crystal & symmetry & case & theory & result \\
\hline
CuAl4Sb3Te2 & I-4m2 & temperature: 300 & Boltzmann equation in PET-MAD (on a structure that the potential relaxed and DFT didn't) & mean LTC at 300 K (phonon Boltzmann equation, machine-learned force field) 16.10 W/mK; κph at 300 K along the most thermally conductive direction, from the BTE using a machine learning potential (MLP) 17.60 W/mK; min. principal κL (300 K, BTE, MLIP) 13.2 W/mK; max/min LTC anisotropy at 300 K (MLIP-BTE) 1.33; average lattice thermal conductivity without isotope scattering at 300 K from the Boltzmann transport equation with a machine-learned interatomic potential 16.60 W/mK; mean frequency-normalised phonon linewidth at 300 K from MLIP-based Boltzmann transport 0.5 % \\
BaZn2P2 & P-3m1 & temperature: 300, grain: 50 & Boltzmann equation in PET-MAD (on a structure that the potential relaxed and DFT didn't) & mean LTC at 300 K (phonon Boltzmann equation, machine-learned force field) 6.70 W/mK; κph at 300 K along the most thermally conductive direction, from the BTE using a machine learning potential (MLP) 6.80 W/mK; min. principal κL (300 K, BTE, MLIP) 6.70 W/mK; max/min LTC anisotropy at 300 K (MLIP-BTE) 1.02; average lattice thermal conductivity without isotope scattering at 300 K from the Boltzmann transport equation with a machine-learned interatomic potential 7.00 W/mK; mean frequency-normalised phonon linewidth at 300 K from MLIP-based Boltzmann transport 2.0 % \\
Na2GeTeO6 & R3 & temperature: 300 & Boltzmann equation in PET-MAD, on a structure that the potential relaxed and DFT didn't & mean LTC at 300 K (phonon Boltzmann equation, machine-learned force field) 7.25 W/mK; κph at 300 K along the most thermally conductive direction, from the BTE using a machine learning potential (MLP) 9.39 W/mK; min. principal κL (300 K, BTE, MLIP) 2.97 W/mK; max/min LTC anisotropy at 300 K (MLIP-BTE) 3.16; average lattice thermal conductivity without isotope scattering at 300 K from the Boltzmann transport equation with a machine-learned interatomic potential 7.33 W/mK; mean frequency-normalised phonon linewidth at 300 K from MLIP-based Boltzmann transport 1.5 % \\
CuBSe2 & I-42d & temperature: 300 & Boltzmann equation in PET-MAD, on a structure that the potential relaxed and DFT didn't & mean LTC at 300 K (phonon Boltzmann equation, machine-learned force field) 6.46 W/mK; κph at 300 K along the most thermally conductive direction, from the BTE using a machine learning potential (MLP) 6.94 W/mK; min. principal κL (300 K, BTE, MLIP) 6.22 W/mK; max/min LTC anisotropy at 300 K (MLIP-BTE) 1.12; average lattice thermal conductivity without isotope scattering at 300 K from the Boltzmann transport equation with a machine-learned interatomic potential 6.67 W/mK; mean frequency-normalised phonon linewidth at 300 K from MLIP-based Boltzmann transport 1.4 % \\
CeLu2O4Cl2 & I4/mmm & temperature: 300 & Boltzmann equation in PET-OMat (on a structure that the potential relaxed and DFT didn't) & mean LTC at 300 K (phonon Boltzmann equation, machine-learned force field) 3.00 W/mK; κph at 300 K along the most thermally conductive direction, from the BTE using a machine learning potential (MLP) 4.20 W/mK; min. principal κL (300 K, BTE, MLIP) 0.60 W/mK; max/min LTC anisotropy at 300 K (MLIP-BTE) 7.03; average lattice thermal conductivity without isotope scattering at 300 K from the Boltzmann transport equation with a machine-learned interatomic potential 3.00 W/mK; mean frequency-normalised phonon linewidth at 300 K from MLIP-based Boltzmann transport 5.6 % \\
Ra2RhPaO6 & Fm-3m & temperature: 300 & Boltzmann equation in PET-MAD (on a structure that the potential relaxed and DFT didn't) & mean LTC at 300 K (phonon Boltzmann equation, machine-learned force field) 4.80 W/mK; κph at 300 K along the most thermally conductive direction, from the BTE using a machine learning potential (MLP) 4.80 W/mK; min. principal κL (300 K, BTE, MLIP) 4.80 W/mK; max/min LTC anisotropy at 300 K (MLIP-BTE) 1.00; average lattice thermal conductivity without isotope scattering at 300 K from the Boltzmann transport equation with a machine-learned interatomic potential 4.80 W/mK; mean frequency-normalised phonon linewidth at 300 K from MLIP-based Boltzmann transport 2.6 % \\
HgSc2S4 & Fd-3m & temperature: 300, grain: 50 & Boltzmann equation in PET-MAD, on a structure that the potential relaxed and DFT didn't & mean LTC at 300 K (phonon Boltzmann equation, machine-learned force field) 2.17 W/mK; κph at 300 K along the most thermally conductive direction, from the BTE using a machine learning potential (MLP) 2.17 W/mK; min. principal κL (300 K, BTE, MLIP) 2.17 W/mK; max/min LTC anisotropy at 300 K (MLIP-BTE) 1.00; average lattice thermal conductivity without isotope scattering at 300 K from the Boltzmann transport equation with a machine-learned interatomic potential 2.17 W/mK; mean frequency-normalised phonon linewidth at 300 K from MLIP-based Boltzmann transport 2.3 % \\
LaAcO2Te & P4/nmm & temperature: 300 & Boltzmann equation in PET-MAD, on a structure that the potential relaxed and DFT didn't & mean LTC at 300 K (phonon Boltzmann equation, machine-learned force field) 8.89 W/mK; κph at 300 K along the most thermally conductive direction, from the BTE using a machine learning potential (MLP) 11.50 W/mK; min. principal κL (300 K, BTE, MLIP) 3.66 W/mK; max/min LTC anisotropy at 300 K (MLIP-BTE) 3.14; average lattice thermal conductivity without isotope scattering at 300 K from the Boltzmann transport equation with a machine-learned interatomic potential 9.07 W/mK; mean frequency-normalised phonon linewidth at 300 K from MLIP-based Boltzmann transport 1.2 % \\
tolovkite (IrSbS) & - & temperature: 300 & Boltzmann equation in PET-MAD, on a structure that the potential relaxed and DFT didn't & mean LTC at 300 K (phonon Boltzmann equation, machine-learned force field) 23.06 W/mK; κph at 300 K along the most thermally conductive direction, from the BTE using a machine learning potential (MLP) 23.06 W/mK; min. principal κL (300 K, BTE, MLIP) 23.06 W/mK; max/min LTC anisotropy at 300 K (MLIP-BTE) 1.00; average lattice thermal conductivity without isotope scattering at 300 K from the Boltzmann transport equation with a machine-learned interatomic potential 23.43 W/mK; mean frequency-normalised phonon linewidth at 300 K from MLIP-based Boltzmann transport 0.3 % \\
TiGe2O6 & P42/mnm & temperature: 300, grain: 20 & Boltzmann equation in PET-MAD, on a structure that the potential relaxed and DFT didn't & mean LTC at 300 K (phonon Boltzmann equation, machine-learned force field) 19.63 W/mK; κph at 300 K along the most thermally conductive direction, from the BTE using a machine learning potential (MLP) 23.73 W/mK; min. principal κL (300 K, BTE, MLIP) 17.58 W/mK; max/min LTC anisotropy at 300 K (MLIP-BTE) 1.35; average lattice thermal conductivity without isotope scattering at 300 K from the Boltzmann transport equation with a machine-learned interatomic potential 20.05 W/mK; mean frequency-normalised phonon linewidth at 300 K from MLIP-based Boltzmann transport 1.5 % \\
Cs2RbSbO3 & P213 & temperature: 300 & Boltzmann equation in PET-MAD, on a structure that the potential relaxed and DFT didn't & mean LTC at 300 K (phonon Boltzmann equation, machine-learned force field) 0.52 W/mK; κph at 300 K along the most thermally conductive direction, from the BTE using a machine learning potential (MLP) 0.52 W/mK; min. principal κL (300 K, BTE, MLIP) 0.52 W/mK; average lattice thermal conductivity without isotope scattering at 300 K from the Boltzmann transport equation with a machine-learned interatomic potential 0.52 W/mK; mean frequency-normalised phonon linewidth at 300 K from MLIP-based Boltzmann transport 7.1 %; κC/(κP + κC) at 300 K (phonon BTE, ML potential) 36 % \\
Al2GeAs2 & Imm2 & temperature: 300, grain: 50 & Boltzmann equation in PET-MAD, on a structure that the potential relaxed and DFT didn't & mean LTC at 300 K (phonon Boltzmann equation, machine-learned force field) 40.03 W/mK; κph at 300 K along the most thermally conductive direction, from the BTE using a machine learning potential (MLP) 45.53 W/mK; min. principal κL (300 K, BTE, MLIP) 33.75 W/mK; max/min LTC anisotropy at 300 K (MLIP-BTE) 1.35; average lattice thermal conductivity without isotope scattering at 300 K from the Boltzmann transport equation with a machine-learned interatomic potential 41.70 W/mK; mean frequency-normalised phonon linewidth at 300 K from MLIP-based Boltzmann transport 0.4 % \\
Na3CuO2 & Ibam & temperature: 300 & Boltzmann equation in PET-MAD (on a structure that the potential relaxed and DFT didn't) & mean LTC at 300 K (phonon Boltzmann equation, machine-learned force field) 3.90 W/mK; κph at 300 K along the most thermally conductive direction, from the BTE using a machine learning potential (MLP) 4.50 W/mK; min. principal κL (300 K, BTE, MLIP) 3.20 W/mK; max/min LTC anisotropy at 300 K (MLIP-BTE) 1.39; average lattice thermal conductivity without isotope scattering at 300 K from the Boltzmann transport equation with a machine-learned interatomic potential 3.90 W/mK; mean frequency-normalised phonon linewidth at 300 K from MLIP-based Boltzmann transport 3.0 % \\
BiRhO3 & Cmcm & temperature: 300 & Boltzmann equation in PET-MAD, on a structure that the potential relaxed and DFT didn't & mean LTC at 300 K (phonon Boltzmann equation, machine-learned force field) 15.50 W/mK; κph at 300 K along the most thermally conductive direction, from the BTE using a machine learning potential (MLP) 27.39 W/mK; min. principal κL (300 K, BTE, MLIP) 5.77 W/mK; max/min LTC anisotropy at 300 K (MLIP-BTE) 4.75; average lattice thermal conductivity without isotope scattering at 300 K from the Boltzmann transport equation with a machine-learned interatomic potential 15.52 W/mK; mean frequency-normalised phonon linewidth at 300 K from MLIP-based Boltzmann transport 1.2 % \\
K4BeSb2 & R-3m & temperature: 300 & Boltzmann equation in PET-MAD, on a structure that the potential relaxed and DFT didn't & mean LTC at 300 K (phonon Boltzmann equation, machine-learned force field) 1.09 W/mK; κph at 300 K along the most thermally conductive direction, from the BTE using a machine learning potential (MLP) 1.13 W/mK; min. principal κL (300 K, BTE, MLIP) 1.03 W/mK; max/min LTC anisotropy at 300 K (MLIP-BTE) 1.10; average lattice thermal conductivity without isotope scattering at 300 K from the Boltzmann transport equation with a machine-learned interatomic potential 1.10 W/mK; mean frequency-normalised phonon linewidth at 300 K from MLIP-based Boltzmann transport 3.8 % \\
delafossite CuCoO2 & - & temperature: 300 & Boltzmann equation in PET-MAD, on a structure that the potential relaxed and DFT didn't & mean LTC at 300 K (phonon Boltzmann equation, machine-learned force field) 101.25 W/mK; κph at 300 K along the most thermally conductive direction, from the BTE using a machine learning potential (MLP) 102.06 W/mK; min. principal κL (300 K, BTE, MLIP) 99.63 W/mK; max/min LTC anisotropy at 300 K (MLIP-BTE) 1.02; average lattice thermal conductivity without isotope scattering at 300 K from the Boltzmann transport equation with a machine-learned interatomic potential 103.96 W/mK; mean frequency-normalised phonon linewidth at 300 K from MLIP-based Boltzmann transport 1.5 % \\